Simulation summary

Formula & Symmetry & System & Method & Remark & Result \\
\hline
free-standing (0001) La2O3 slab (hexagonal, P-3m1) comprising 4 cation layers & - & Miller indices referred to a 3.9 × 3.9 × 6.1 Å cell, 2×2 surface cell, 3 NH3 adsorbed per 53 Å² cell on each surface & one-shot HSE06 on r2SCAN+rVV10 orbitals and geometries & not checked against measurements; sensitive to the arrangement of H; the k-mesh can miss a band edge & mean electron affinity χ of the two faces, referenced to the bulk conduction band minimum -0.91 eV \\
cubic cadmium(II) telluride & - & antisite Cd on the Te sublattice (Cd_{Te}), charge +2, atom: Te with 4 Cd at 2.77 to 2.88 Å, 4.7 Å from the defect & r2SCAN ΔSCF & such values missed their lab check, which had only other elements & Te 3d core-level binding energy shift from the defect-free crystal 0.57 eV; Te 3d BE shift due to initial-state effects, relative to the perfect lattice 0.60 eV; screening contribution to the Te 3d binding-energy shift with respect to the pristine crystal -0.03 eV \\
amorphous indium zinc oxide with an atomic In:Zn ratio of 1:2 & - & O atom (bonded to 1 In and 3 Zn; 3.11 Å from the defect) at interstitial H (charge -1; as a hydroxyl; nearest metals Zn at 2.3 Å, Zn at 2.4 Å, In at 2.8 Å, Zn at 3.0 Å and In at 3.0 Å) & HSE06 on r2SCAN geometries & such values missed their lab check; a learned potential made the glass; it may ionize in a larger cell; metals trap two of the electrons, and in HSE06 such forms are almost never as stable as charge +1 & nuclear quadrupole coupling constant C_Q of ¹⁷O 2.06 MHz \\
a free-standing (112) film of 8 cation layers cut from tetragonal (P42/nmc) ZrO2 & - & indexed on a 3.6 × 3.6 × 5.2 Å cell, with 3 HF taken up on each face per 37 Å² cell & r2SCAN+rVV10 & not checked against measurements; the bare film is only metastable; it may have no barrier to the lower form; sensitive to the arrangement of H; only metastable & IP − IP_bare (each from the bulk valence band edge and averaged over both faces) 0.90 eV \\
near-interface V_N–H complex for h-BN on single-layer WSe2 & - & 1.9 Å into the h-BN from interface 1 & HISS & one site in one model; one charge is only metastable; includes a wider rearrangement of the stack; its depth differs with its charge; the same calculation in HSE06 missed its lab check & ε(+2/0) − E_VBM (monolayer WSe2) -0.12 eV; ε(+1/0) − E_VBM (monolayer WSe2) -0.48 eV \\
hexagonal boron nitride & - & Al–Si defect pair (Al_{B}–Si_{B}), at the measured lattice, charge 0, spin 1/2, about C1 symmetry, nucleus: Al with 4 N at 1.75 to 2.07 Å, part of the defect, 2.78 Å from the atom with the most spin & r2SCAN on HSE06 geometries & - & ²⁷Al nuclear quadrupole coupling constant (NQCC) 17.7 MHz; net unpaired spin inside the atomic Voronoi polyhedron 0.002 electrons \\
α-cristobalite SiO2(101) with 4.9 single silanols per nm² & - & O atom (in Cl2HO3Si; bonded to O and Si) of the adsorbed product of the step O-SiHCl2* + O3 → O-SiCl2(OOOH)* (earlier: SiHCl3 binds at O-H and loses Cl as HCl), coverage 0.61 per nm² & PBEsol ΔSCF on r2SCAN+rVV10 geometries & not checked against measurements; the product may have lower forms & O 1s core-level shift (CLS) from O bonded to O in the free O3 molecule -2.91 eV \\
reactant complex of the gas-phase abstraction Cu(Me-amd) + O → Cu(CH3NC(CH2)NCH3) + OH & - & triplet; Me-amd: N,N'-dimethylacetamidinate & ωB97M-V//ωB97X-D3(BJ) & not checked against measurements & ΔH(298 K) relative to separated reactants -248.4 kJ/mol \\
pristine MgO(100) & - & ordered monolayer of the phosphonic acid C10H6F17O3P (R-PO(OH)2 → RPO3H* + H*, R = 1H,1H,2H,2H-perfluorodecyl, H* on a surface anion), packing density 3.25 molecules/nm², 2 per supercell & BEEF-vdW on rev-vdW-DF2 geometries & this kind of calculation missed its lab check; such changes were mostly too negative & work function shift ΔΦ on coating (vacuum-level step, excluding band bending) 2.73 eV \\
hydroxylated α-Al2O3(0001) surface with 15.3 bridging OH groups per nm² & - & band of the bend of OH bonded to two Al (mixed with the bend of OH bonded to two Al and Ti; the 2nd highest in wavenumber of 3 such; one mode per cell) at the reacting site after the step O-SiMe3* + TiCl4 → O-TiCl3* + SiMe3Cl (earlier: SiMe3(NMe2) binds at O-H and loses NMe2 as HNMe2), computational cell 1.4 nm² in area & r2SCAN+rVV10 & not checked against measurements; the product may have lower forms; less sure, as it couples to atoms that were held & IR band intensity per simulation cell (electric field along the surface normal) 25 km/mol \\
aqueous cleavage of the Si-Si bond of SiF-Si at a corner of a ten-atom cage cut from silicon and capped with H, as on a (111) face (a cluster model of silicon) by F⁻ with NH4⁺ & - & explicit solvation by 3 extra waters, 1 molar etchant in preassociated form, associative channel & ωB97M-V/C-PCM//B3LYP-D4 & this method missed its lab check & relative Gibbs energy of the post-reaction complex (25 °C, separated reactants as zero) -70.9 kJ/mol \\
P-site-doped GaP (F-43m) with 7.7×10²⁰ Se atoms per cm³ (3.12% of that sublattice) & - & periodically doped with neutral impurities, r2SCAN cell parameters from before doping, excluding SOC & HSE06 on r2SCAN geometries & not checked against measurements & valence-band shift ΔE_v relative to the undoped crystal, aligned at the host cores -0.056 eV; unfolded spectral weight of the valence band maximum 99 %; atom-projected weight of Se at the valence band edge E_V 1.9 %; dopant-induced CB edge shift (host-core reference) -0.094 eV; fraction of spectral weight preserved at the conduction band edge 84 %; Se-projected weight of the conduction-band edge 3.9 % \\
Mo & Im-3m & free-standing 4.91 nm thick (110) film, 22 atomic layers & RPBE on rescaled r2SCAN geometries & this method missed its lab check on elements' work functions & workfunction ϕ 4.39 eV \\
monoclinic hafnium(IV) oxide & - & Al–Ta defect pair (Al_{Hf}–Ta_{Hf}), charge +1, spin 1/2, about C1 symmetry, nucleus: O with 3 Hf at 2.03 to 2.16 Å, 2.76 Å from the atom with the most spin & HSE06 & a lower, rearranged state exists & a_iso(¹⁷O) -8.43 MHz; axial component of the ¹⁷O hyperfine tensor, (A∥ − A_iso)/2 -7.02 MHz; ¹⁷O nuclear quadrupole coupling e²Qq/h 1.30 MHz; η_Q 0.68; net unpaired spin inside the atomic Voronoi polyhedron 0.038 electrons; atomic s spin population ρ_s (PAW sphere) 0.001 electrons \\
Si-C hydrolysis step in acidic wet etching of low-k OSG (modeled by the Si(OH)3-CH3 cluster) with aqueous H3O⁺ & - & 2 additional explicit water molecules, 1 M etchant, dissociative pathway & ωB97M-V/C-PCM//B3LYP-D4 & this method missed its lab check; the change with temperature is unreliable; probably too high, as the hydronium must stay beside the bond & log₁₀(k_TST/s⁻¹) per bond (80 °C, [etchant] = 1 M) -12.0; log₁₀(k_TST/s⁻¹) per bond (160 °C, [etchant] = 1 M) -8.9 \\
amorphous indium gallium oxide with an atomic In:Ga ratio of 1:2 & - & O atom (bonded to 1 In and 3 Ga; 2.38 Å from the defect) at an O vacancy holding two H (charge 0; as two H on metals; the missing O was bonded to 1 In and 2 Ga; nearest metals Ga at 2.0 Å, Ga at 2.2 Å, In at 2.3 Å, Ga at 2.8 Å and Ga at 3.5 Å) & r2SCAN & such values missed their lab check; a learned potential made the glass & nuclear quadrupole coupling constant C_Q of ¹⁷O 1.96 MHz; asymmetry parameter η of the electric field gradient tensor 0.80 \\